Q: What does r2SCAN+rVV10 give for Sr4Zr3O10 (Ruddlesden-Popper) (epitaxial (001) film at +2% misfit strain, P21/c symmetry, axes referred to the undistorted Ruddlesden-Popper cell, a ≤ b) (remark: this method missed its lab check; the Ruddlesden-Popper cell can't hold tilts that may lower it; r2SCAN+rVV10 missed a lab check of how strain shifts anatase's soft mode)?
A: The ω_soft (E ∥ a) is 97 cm^-1, the soft-mode frequency along the b axis is 97 cm^-1, the soft-mode frequency (E ∥ c) is 147 cm^-1, the soft-mode fraction of the ionic dielectric tensor component ε_ion,aa is 0.27, the soft-mode share of the b-axis lattice permittivity is 0.27 and the fractional soft-mode contribution to ε_ion along c is 0.19.

Q: What does r2SCAN+rVV10 give for rutile TiO2 with 1 Er_Ti and 1 H_i per 16-f.u. cell (stress-free P1 cell, most stable atomic arrangement found, axes from the ideal rutile unit cell (a ≤ b)) (remark: this method missed its lab check; the rutile cell can't hold a distortion that may lower it; the cell is polar, so this may be a frozen ferroelectric's response; undoped rutile TiO2 comes out much too soft)?
A: The ω_soft (E ∥ a) is 40 cm^-1, the soft-mode frequency along the b axis is 51 cm^-1, the soft-mode frequency (E ∥ c) is 52 cm^-1, the soft-mode fraction of the ionic dielectric tensor component ε_ion,aa is 0.17, the soft-mode share of the b-axis lattice permittivity is 0.37 and the fractional soft-mode contribution to ε_ion along c is 0.18.

Q: What does r2SCAN+rVV10 give for Sr-deficient SrZrO3 perovskite (1 Sr vacancy and 2 H on interstitial sites per 8 f.u.) (min-energy config. found, stress = 0, SG Pm, axes a_pc ≤ b_pc ≤ c_pc) (remark: this method missed its lab check; the cell is polar, so this may be a frozen ferroelectric's response)?
A: The ω_soft (E ∥ a) is 87 cm^-1, the soft-mode frequency along the b axis is 188 cm^-1, the soft-mode frequency (E ∥ c) is 225 cm^-1, the soft-mode fraction of the ionic dielectric tensor component ε_ion,aa is 0.16, the soft-mode share of the b-axis lattice permittivity is 0.15 and the fractional soft-mode contribution to ε_ion along c is 0.10.

Task: estimate the r2SCAN+rVV10 result for a 16-formula-unit rock-salt MgO cell with 2 Y on the Mg sublattice and 1 empty Mg site (zero-stress geometry in C2, lowest-energy atomic arrangement found, axes chosen so that a_pc ≤ b_pc ≤ c_pc) (remark: this method missed its lab check).
Answer: ω_soft (E ∥ a) 300 cm^-1, soft-mode frequency along the b axis 184 cm^-1, soft-mode frequency (E ∥ c) 184 cm^-1, soft-mode fraction of the ionic dielectric tensor component ε_ion,aa 0.14, soft-mode share of the b-axis lattice permittivity 0.14 and fractional soft-mode contribution to ε_ion along c 0.14

Task: estimate the r2SCAN+rVV10 result for K/Ta co-substituted Sr5Ti4O13 (Ruddlesden-Popper phase, 1 K replacing Sr and 1 Ta replacing Ti in 2 f.u.) (lowest-energy arrangement found, stress-free, in C2, axes from the undistorted RP structure with a ≤ b) (remark: this method missed its lab check; the cell is polar, so this may be a frozen ferroelectric's response).
Answer: ω_soft (E ∥ a) 92 cm^-1, soft-mode frequency along the b axis 93 cm^-1, soft-mode frequency (E ∥ c) 231 cm^-1, soft-mode fraction of the ionic dielectric tensor component ε_ion,aa 0.20, soft-mode share of the b-axis lattice permittivity 0.15 and fractional soft-mode contribution to ε_ion along c 0.12

Q: What does r2SCAN+rVV10 give for perovskite CaTiO3:Cd (1 Cd_Ca per 8 f.u.) (stress-free cell, Pm, pseudocubic setting with a ≤ b ≤ c) (remark: this method missed its lab check; the perovskite cell's tilts and polarity may come from its cation order; the cell is polar, so this may be a frozen ferroelectric's response)?
A: The ω_soft (E ∥ a) is 80 cm^-1, the soft-mode frequency along the b axis is 95 cm^-1, the soft-mode frequency (E ∥ c) is 74 cm^-1, the soft-mode fraction of the ionic dielectric tensor component ε_ion,aa is 0.11, the soft-mode share of the b-axis lattice permittivity is 0.57 and the fractional soft-mode contribution to ε_ion along c is 0.11.

Task: estimate the DFT (PBEsol) result for a (001)-stacked superlattice of perovskite-structured SrTiO3 and CaTiO3 (3/1 superlattice, fully relaxed, space group Pmc2₁, pseudocubic axes with a ≤ b) (remark: the same calculation in r2SCAN+rVV10 missed its lab check; the cell is polar, so this may be a frozen ferroelectric's response; omits the quantum motion that keeps real SrTiO3 non-polar).
Answer: ω_soft (E ∥ a) 55 cm^-1, soft-mode frequency along the b axis 55 cm^-1, soft-mode frequency (E ∥ c) 47 cm^-1, soft-mode fraction of the ionic dielectric tensor component ε_ion,aa 0.13, soft-mode share of the b-axis lattice permittivity 0.13 and fractional soft-mode contribution to ε_ion along c 0.57

Q: What does DFT-LDA give for La/W co-substituted anatase TiO2 with 2 La and 1 W on the Ti sublattice per 16 f.u. (energetically preferred among sampled configurations, mechanically free, P1 structure, axes a ≤ b of the anatase parent cell) (remark: the same calculation in r2SCAN+rVV10 missed its lab check; the cell is polar, so this may be a frozen ferroelectric's response)?
A: The ω_soft (E ∥ a) is 254 cm^-1, the soft-mode frequency along the b axis is 246 cm^-1, the soft-mode frequency (E ∥ c) is 260 cm^-1, the soft-mode fraction of the ionic dielectric tensor component ε_ion,aa is 0.13, the soft-mode share of the b-axis lattice permittivity is 0.35 and the fractional soft-mode contribution to ε_ion along c is 0.10.